DFT results

At the LAK level, cubic calcium scandium bismuth oxide (Ca₂ScBiO₆) in #225 shows a direction-averaged hole mass mh (harmonic mean) of 1.238 m₀.

At the DFT (PBEsol) level, orthorhombic BiSbTe in #62 (on the lattice of BiAsTe) shows a Debye temperature derived from elastic moduli of 193.6 K.

According to GAM, trigonal barium niobium titanium oxide (Ba₃Nb₂TiO₉) in #164 has an E_form of -2.52 eV atom⁻¹.

According to rigid-ion Morse (force field), monoclinic strontium magnesium oxide (SrMg₄O₅) in #12 (+4.5% biaxial strain in the (001) plane, other dimensions held) has an E_strain of 36.21 meV per atom and an average in-plane normal stress (+ tensile, − compressive) of 10.05 GPa.

At the hybrid DFT (HSE06) level, K2SI3Br3 in Fmm2 (+2.4% biaxial strain in the (001) plane, other dimensions held) shows a ⟨dNN⟩ of 2.864 angstrom, a smallest first-neighbour distance of iodine of 2.657 angstrom and a d_max from I to its first coordination shell of 2.707 angstrom.

According to GW (G₀W₀@PBE), monoclinic Ge₄SSe₃ in #6 (+2% uniaxial strain along [010]) has a calculated lowest direct bandgap of 1.404 eV.

At the PET-OMat-S (machine-learned potential) level, Ti2CoNiGe2 in Pmc21 (on the lattice of Ti2CoIrGe2) shows a GH of 63.94 GPa, a polycrystalline Young's modulus (Hill) of 163.5 GPa, a Poisson's ratio (Hill) of 0.279, a speed of sound (longitudinal, polycrystalline) of 5.553 km/s, a shear sound speed (polycrystalline) of 3.076 km/s and a Debye temperature derived from elastic moduli of 416.6 K.

According to DFT (r2SCAN), hexagonal molybdenum ruthenium silicide (MoRuSi) in #187 has a bulk modulus B0 of 268 GPa.